First-principles data

As1 S2 Sb2 (C2/m, No. 12), substitutional C on the As site, 1/6 substitution by rVV10 -> substitutional energy 3.06 eV
BiBO3 (P21/c), (100) surface, 12.4 Å film by HSE -> ionization potential 6.51 eV
Br1 Cl4 Cs2 O1 W1 (I4mm, No. 107) by GGA-PBEsol -> enthalpy of formation -1.63 eV per atom
Cu3 Ta1 Zn2 (P4/mmm, No. 123), neutral Ta vacancy, periodic cell with 24 atoms by r²SCAN -> average DOS within approximately ±0.4 eV of the Fermi level 0.431 states/eV per atom
(110) ordered TiTa₀.₅Nb₀.₅C₂ surface (P4mm, No. 99), thickness t = 11.0 Å by GAM (remark: doubtful: it includes the strain energy of another functional's geometry) -> specific surface energy 1.20 J/m²
Sc₂Te₃ (scandium(III) telluride) (P1̄, No. 2), neutral Te vacancy (5-fold site), periodic cell with 30 atoms by GGA-PBEsol (remark: doubtful: the moment doesn't fit the electron count, so bands are partly filled on this k-mesh) -> M_tot per cell 1.147 Bohr magnetons, highest spin magnetic moment among all atomic sites 0.116 Bohr magnetons
Hf2 N3 Zr2 (C2/m, No. 12) by r²SCAN -> theoretical bandgap energy 0.00 eV
orthorhombic SiSe2 (Ibam), Ru substituting for Si, 1 in 12 by r2SCAN+D3(BJ) -> substitutional energy 2.23 eV